r2SCAN+U run on Rb2LiPuI5 [Cmc21] finished: calculated minimum vertical gap between the valence and conduction bands = 0.51 eV, calculated band gap with SOC = 0.21 eV
r2SCAN meta-GGA run on MgCu2As2 [I4/mmm] finished: 3d-projected electron count per Cu site in the occupied bands = 9.7, barycentre of the filled part of the Cu 3d band referenced to the Fermi energy = -3.36 eV, 4s-projected electron count per As site in the occupied bands = 1.8, barycentre of the filled part of the As 4s band referenced to the Fermi energy = -11.32 eV, 4p-projected electron count per As site in the occupied bands = 4.2, barycentre of the filled part of the As 4p band referenced to the Fermi energy = -3.86 eV
r2SCAN meta-GGA run on Zr3PdPt2Al3 [P-62m] finished: 4d-projected electron count per Zr site in the occupied bands = 3.0, barycentre of the filled part of the Zr 4d band referenced to the Fermi energy = -2.77 eV, 4d-projected electron count per Pd site in the occupied bands = 9.2, barycentre of the filled part of the Pd 4d band referenced to the Fermi energy = -4.43 eV, 5d-projected electron count per Pt site in the occupied bands = 8.8, barycentre of the filled part of the Pt 5d band referenced to the Fermi energy = -4.35 eV
r2SCAN meta-GGA run on Zr3AuZn3 [Imm2] finished: 4d-projected electron count per Zr site in the occupied bands = 3.4, barycentre of the filled part of the Zr 4d band referenced to the Fermi energy = -1.70 eV, 5d-projected electron count per Au site in the occupied bands = 9.6, barycentre of the filled part of the Au 5d band referenced to the Fermi energy = -5.26 eV, 3d-projected electron count per Zn site in the occupied bands = 9.9, barycentre of the filled part of the Zn 3d band referenced to the Fermi energy = -7.28 eV
r2SCAN meta-GGA run on Au4 Ba1 Ga1 In2 [R-3m] finished: R at λ = 450 nm = 69 %, R at λ = 550 nm = 72 %, R at λ = 633 nm = 66 %, R at λ = 650 nm = 65 %
r2SCAN meta-GGA run on Cs2GeF6 [Fm-3m] finished: electron effective mass mn* (density of states) = 0.60 m₀, CB effective density of states at 300 K = 1.2e+19 cm^-3, splitting between the lowest and second-lowest conduction bands = 2.19 eV, ΔE(VB1–VB2) = 0.00 eV
r2SCAN meta-GGA run on cubic perovskite potassium niobium oxide finished: electron effective mass mn* (density of states) = 2.0 m₀, CB effective density of states at 300 K = 7e+19 cm^-3, splitting between the lowest and second-lowest conduction bands = 0.00 eV, hole effective mass = 2.0 m₀, DOS effective mass m*_DOS (holes) = 7.6 m₀, effective DOS Nv (T = 300 K) = 5.2e+20 cm^-3
r2SCAN meta-GGA run on Co6 La1 Si4 [P-6m2] finished: volume scaling exponent of the magnetic moment = 5.02, bulk modulus B = 172 GPa